Simulation summary

Compound, Space group, System, Theory, Remark, Result
hexagonal zinc telluride, P63mc, biaxially strained by +1.6% in the (0001) plane, PBE, -, lowest optical phonon at the zone centre (negative if imaginary) 36.92 cm⁻¹
C3 Ge1 Ta4, P-43m, -, vdW-DF, -, lowest optical phonon at the zone centre (negative if imaginary) 97.33 cm⁻¹
NiAg, R-3m, -, r2SCAN, -, density of states at the Fermi level 0.966 states/eV per atom; mean Fermi velocity 3.412 10⁵ m/s
Hf1 N4 Zr3, P-3m1, "P-3m1 site ordering, fraction of unlike pairs = 25%", rSCAN, doubtful: it includes the strain energy of another functional's geometry, energy relative to the P-6m2 order 0.044 meV/atom